DFT results

At the PBEsol level, the point defect Sn_In (site 2 of 3) in hexagonal BiIn4AuNi6 (P-6m2) (1 in 12) shows a substitution energy of -0.22 eV.
At the HSE06 level, Sb substituting for Te (site 3 of 4) in TaMo3S4Te4 (Pm) (1 in 8) (remark: doubtful: it includes the strain energy of another functional's geometry) shows a substitution energy of 1.07 eV.
According to PBEsol+DMFT, the (110) face of cubic SnFeMnTa (F-43m) (6.4 Å film) has a largest lasting moment of a d shell in the paramagnet of 3.252 μB and a largest instantaneous moment of a d shell of 3.458 μB.
According to r2SCAN+SOC, the (100) surface of TaTi2Si3 (P2/m) (5.6 Å film) has a work function of 3.51 eV.
At the HSE06 level, the (010) face of monoclinic ordered NaCl0.8Br0.2 (C2/m) (6.0 Å film) shows a mean distance to the nearest neighbour of 2.778 Å, a distance between the film's outermost nuclei of 4.296 Å and a shortest distance between two atoms of 2.728 Å.
At the r²SCAN level, the point defect Mg_Zn in tetragonal ZnBa2 (I4/mmm) (1 in 9) shows a lattice constant a of 4.173 Å, a lattice constant c of 15.28 Å, a mean distance from the doped site to its 8 nearest neighbours of 3.622 Å and a change in volume per atom of 1.521 %.
At the r2SCAN+rVV10 level, the point defect P_N in rhombohedral H4MnAs3NS6 (R3) (1 in 4) shows a net spin moment of the cell of 20 μB and a largest spin moment on one atom of 4.447 μB.
At the GAM level, monoclinic Al5Ga2GeSb8 (C2) (far pair) (remark: doubtful: it includes the strain energy of another functional's geometry) shows an interaction energy of the pair (negative for attraction) of 0.010 eV.
At the G0W0+BSE level, a 2D slab of gray arsenic (R-3m) (2 layers) shows a binding energy of the lowest direct exciton of 0.337 eV and an energy of the lowest bright exciton of 2.439 eV.
According to r²SCAN, Ge substituting for In in In2Al3P5 (C2) (1 in 6) has a lattice constant a of 12.53 Å, a lattice constant b of 5.627 Å, a lattice constant c of 8.892 Å, a mean distance from the doped site to its 4 nearest neighbours of 2.465 Å and a change in volume per atom of -0.797 %.
According to PBEsol, a film, in (100) orientation, of TaGeSb (about 7 Å thick (on the ordered crystal's own axes), with V for the outermost Ta) has a mean distance to the nearest neighbour of 2.647 Å, a height between the outermost atoms of 5.617 Å and a distance from a replaced site to the nearest atom of the rest of the film of 2.496 Å.
According to SevenNet-l3i5 (machine-learned potential), the neutral point defect As_Al (next to 4 As) in monoclinic Al2In5As6Sb (Cm) (28-atom cell, from the pure elements) has a formation energy of 1.61 eV.
At the PBEsol level, CaYCu2Ge2 (P-3m1) (remark: without LO-TO splitting) shows a highest zone-center phonon frequency of 229 cm⁻¹.
According to PBEsol+SOC, Mo substituting for Hg in HgTe (P3221) (1 in 12) (remark: doubtful: the moment doesn't fit the electron count, so bands are partly filled on this k-mesh) has a net spin moment of the cell of 2.214 μB, a largest spin moment on one atom of 1.799 μB and a largest orbital moment on one atom, in size of 0.015 μB.
According to HSE06+D3(BJ), trigonal Bi4InTe7 (P-3m1) has a density of states within about 0.4 eV of the Fermi level of 0.193 states/eV per atom.
According to AM05, the neutral point defect N_i in hexagonal FeCa6N5 (P6_3/mcm) (24-atom cell, from the pure elements) (remark: doubtful: it includes the strain energy of another functional's geometry) has a formation energy of -0.58 eV.
At the HSE06+D3(BJ) level, the point defect Ge_Ga (site 4 of 7) in trigonal ordered Ga0.875Al0.125Se0.625S0.375 (P3m1) (1 in 21) (remark: doubtful) shows a net spin moment of the cell of 1 μB.
According to HSE06, the neutral point defect Al_Sb (site 6 of 7) in rhombohedral Al2Ga5Sb7 (R3m) (42-atom cell, from the pure elements) (remark: doubtful: it includes the strain energy of another functional's geometry) has a formation energy of 2.36 eV.
According to HSE06, the (010) face of orthorhombic In4AuPdSr2 (Amm2) (11.4 Å film) (remark: doubtful: it includes the strain energy of another functional's geometry) has a surface energy of 0.85 J/m².
At the MACE-MPA-0 (machine-learned potential) level, orthorhombic Co3MnB2 (Fmm2) shows a lowest optical phonon at the zone centre (negative if imaginary) of 144.8 cm⁻¹.
At the MACE-MPA-0 (machine-learned potential) level, the (010) face of monoclinic RhAsTe (P2_1/c) (6.2 Å film) shows a surface energy of 0.77 J/m².
At the r²SCAN level, the point defect Tl_Al in cubic AlNiIrZr (F-43m) (1 in 8) shows a lattice constant a of 6.262 Å, a mean distance from the doped site to its 8 nearest neighbours of 2.831 Å and a change in volume per atom of 1.524 %.
At the LDA level, a neutral Zn vacancy (6-fold site) in Zn4SnGeO8 (C2/m) (28-atom cell) shows a net spin moment of the cell of 0.000 μB and a largest spin moment on one atom of 0.000 μB.
According to r2SCAN+SOC, the neutral point defect C_i in trigonal In3La9N2 (P-3m1) (28-atom cell, from the pure elements) (remark: doubtful: it includes the strain energy of another functional's geometry) has a formation energy of -1.49 eV.
At the PBEsol level, the (11-20) face of rhombohedral potassium tribromide (R-3m) (10.6 Å film) shows a surface energy of 0.08 J/m².
According to HISS, the (10-10) face of hexagonal Zn4Sc3Si2 (P-62m) (22.2 Å film) has a work function of 3.42 eV.
At the vdW-DF-cx+U level, delafossite copper indium oxide shows a calculated widest gap near the Fermi level of 0.655 eV and a calculated gap between filled and empty levels of 0.655 eV.
According to LDA, the neutral point defect Co_Ti in tetragonal Co3Ti2Sc (P4/mmm) (24-atom cell) has a density of states within about 0.4 eV of the Fermi level of 1.160 states/eV per atom, a spin polarisation near the Fermi level of -11.76 %, a net spin moment of the cell of 2.613 μB and a largest spin moment on one atom of 1.313 μB.
According to N12-SX, cubic PtSbAs (P2_13) has a calculated smallest direct gap of 0.986 eV and a hole mass (harmonic mean over directions) of 0.175 m_e.
According to rev-vdW-DF2, trigonal Si3CGe2 (P3m1) has a density of states within about 0.2 eV of the Fermi level of 0.121 states/eV per atom.
At the r²SCAN level, monoclinic Au2Pd3Cr (C2/m) (remark: not the ground state) shows a lattice constant a of 4.073 Å, a lattice constant b of 12.21 Å and a lattice constant c of 7.577 Å.
According to HSE06, Ag substituting for Mo in Ta3W2Mo (Cmmm) (25% Ag) has a density of states within about 0.4 eV of the Fermi level of 0.525 states/eV per atom.